Within PBE+D3(BJ), Sb2O2BrI (P4mm) is found to have a mean electron effective mass of 0.36 electron masses.

BaSO₃ (barium sulfite) (P2₁/m) was studied in GGA-PBEsol, where its static dielectric constant equals 9.

Within r2SCAN+rVV10, ordered In₀.₅Ga₀.₅Sb (P3m1) is found to have a volume of 32 Å³ per atom.

C₂SiTi (R3m) (biaxial ε_∥ = +2%, (0001) plane) was studied in GW (G₀W₀@PBEsol), where its computed band gap equals 1.9 eV.